{"compound": "O2 interstitial in amorphous InGaZnO4", "system": "site beside a cavity, triplet O2 when q = 0, no metal–O bond at either end", "method": "hybrid DFT (HSE06)", "remark": "a learned potential made the glass; not checked against measurements, and a related check on crystals missed; one site in one model", "effective correlation energy U [eV]": 0.93}